Computed values

Within r2SCAN+rVV10, monoclinic AgBSe2 (space group C2/c) is found to have a heat of formation of -0.09 eV/atom.

Within r2SCAN, monoclinic NdCrOSe2 (space group C2/m) is found to have a heat of formation of -2.09 eV/atom.